| Compound | Symmetry | Case | Functional | Remark | Result |
|---|---|---|---|---|---|
| substitutional Sn on the Ni site at the Σ3 (111)[1-10] symmetric tilt grain boundary of CsCl-type NiAl | - | one impurity atom per 0.57 nm² | DFT-PBEsol | not checked against measurements | E_seg at the most stable segregation site, relative to a substitutional site in bulk NiAl (negative if bound) -1.28 eV |
| In-Ga-Zn oxide (amorphous, 1:4:1 metal atomic ratio) | - | Ga atom (neighbours O at 1.89, 1.93, 2.02 and 2.06 Å; H at 1.60 Å; nearest metal In at 3.05 Å; 1.6 Å from the defect) at an O vacancy holding one H (charge +1; as H on metal; the missing O was bonded to 2 Ga; nearest metals Ga at 1.8 Å, Ga at 2.4 Å, Zn at 2.7 Å, Ga at 2.9 Å and Zn at 3.0 Å) | r2SCAN ΔSCF | not checked against measurements; a learned potential made the glass; without the cell's charged background, about 0.2 eV higher per unit of positive charge | ΔBE(Ga 2p) relative to the Ga mean in the defect-free film -0.01 eV |
| unsupported 6-cation-layer Hf0.5Zr0.5O2 (101) slab cleaved from the tetragonal P42/nmc phase | - | indexed on a 3.6 × 3.6 × 5.2 Å cell, Hf and Zr in alternate planes, with 2 H2O taken up on each face, doped with 2 Gd for Hf and 1 O vacancy per 45 Å² cell, dopants in the middle layers | one-shot HSE06 on r2SCAN+rVV10 orbitals and geometries | not checked against measurements; sensitive to the arrangement of H; the k-mesh can miss a band edge; 4f levels left out | ionisation energy at the face with the higher vacuum level before doping 7.67 eV; E_vac − E_VBM at the face with the lower vacuum level before doping 7.10 eV; electron affinity at the face with the higher vacuum level before doping 2.25 eV; electron affinity at the face with the lower pre-doping vacuum level 1.68 eV; calculated band-gap energy (counting any surface states) 5.42 eV |
| solid Cr(C6H5Cl)(CO)3 (C6H5Cl has SMILES Clc1ccccc1) | - | molecular crystal structure, sp. gr. P212121, primitive cell containing 4 f.u. | rev-vdW-DF2 | this method missed its lab check on differences between like compounds; this functional's sublimation energies depend on the pseudopotentials | vibrationless sublimation energy Δ_subE at 0 K 106.4 kJ/mol; enthalpy of sublimation at 298 K 100.4 kJ/mol; rigid-molecule static sublimation energy (in-crystal molecular geometry) 108.4 kJ/mol; molecular relaxation energy (gas-phase minimum minus isolated molecule at its crystal geometry) -2.0 kJ/mol |
| initially clean buckled-dimer Si(100)-p(2×2) with 16.9 F atoms added per nm² | - | one impact of a neutral 25 eV Ar atom, along the surface normal, aiming point 0.1 Å from the uppermost Si atom, trajectory missing F 0.7 Å above the top by 1.43 Å and F 0.7 Å above the top by 1.53 Å, 0 K slab, at the instant of maximum force on the projectile | r2SCAN+rVV10 on r2SCAN geometries | not checked against measurements; one trajectory, not a mean | potential energy relative to the slab at rest and the projectile at infinity 14.07 eV |
| 2H-MoS2 | P63/mmc | interstitial Zn | DD-RSH-CAM | a lower state may be missing; this method missed its lab check on levels | zero-phonon transition energy for electron capture by the q = +2 defect 0.81 eV; lattice reorganization energy λ (e⁻ capture, initial q = +2) 0.03 eV; luminescence band maximum for radiative capture of an electron by the defect with charge +2 0.78 eV; FWHM at 300 K of the luminescence from electron capture by a centre of charge +2 0.10 eV |
| amorphous InGaZnO4 with 6.9 OH per nm² | - | loss peak (mostly the Si-H stretch of SiH2 bonded to N and O) in the infrared difference spectrum (after less before, reacting groups only, field normal to the surface, 20 cm-1 line width) of the step O-H* + O-SiH2(NEt2)* → (O)2SiH2* + HNEt2 (earlier: SiH2(NEt2)2 binds at O-H and loses NEt2 as HNEt2), 1.2 nm² cell | r2SCAN+rVV10 | not checked against measurements; one small patch, and a learned potential made the glass; the product may have lower forms | loss of infrared intensity per cell, expressed as that of a single line of equal height 44 km/mol |
| wurtzite GaN | P63mc | B on Ga's site next to Cd on Ga's site, charge 0, spin 1/2, about C1 symmetry, nucleus: Ga with 4 N at 1.93 to 2.00 Å, 4.39 Å from the atom with the most spin | DFT-HSE06 | - | C_Q(⁶⁹Ga) 11.0 MHz; quadrupole asymmetry parameter 0.66; Voronoi spin population of the atom 0.010 electrons; PAW-sphere s spin population of the atom 0.001 electrons; local p-channel spin population (PAW-sphere projection) 0.010 electrons; integrated d spin density inside the atomic PAW sphere 0.002 electrons |
| Al7BN8 | Cm, #8 | interstitial K atom, ordered phase of the alloy | DD-RSH-CAM | a lower state may be missing; the guest may have taken a host atom's site; the carriers may be the host's own; a further charge may be stable; this method missed its lab check | lowest value of q among the stable charge states 0.00 e |
| baddeleyite-type HfO2 | - | H–vacancy complex (H_{i}–V_{O}), O site with Hf coordination number 3 and average bond distance 2.08 Å, supercell moment 1 μB for charge +2, 0 μB for charge +1, metastable atomic arrangement for charge +1 | HISS | one charge is never the lowest (negative U); the pair isn't bound at some charges | generalised configuration coordinate offset ΔQ between the +2 and +1 charge states 3.37 amu^½ Å; maximum atomic displacement between charge states +2 and +1 0.16 Å |
| Ge(100)-2×1 with the dangling bond of every dimer atom saturated by one Br | - | etch step (*Ge)GeBr3 + HCl(g) → *GeH + GeBr3Cl(g) (HCl breaking the last Ge-Ge back bond; once the site has reacted with 2 Br2), supercell cross-section 1.28 nm² | HSE06-D3(BJ)//r2SCAN+rVV10 with a ωB97M-V cluster correction | not checked against measurements; includes the strain of a crowded layer | energy change on adsorption of the intact reactant (negative if bound) -0.18 eV |
| RuSi | Pm-3m, #221 | Co solute, element-rich limits at μ_i = μ_i(pure element) or where a vacancy formation energy reaches zero, other compounds neglected | optB86b-vdW on r2SCAN geometries | not checked against measurements; a structure wasn't relaxed in its final electronic state | equilibrium interstitial diffusion activation energy Q in the Ru-rich limit, measured from its lowest-energy site 5.20 eV; equilibrium interstitial diffusion activation energy Q in the Si-rich limit, measured from its lowest-energy site 5.80 eV |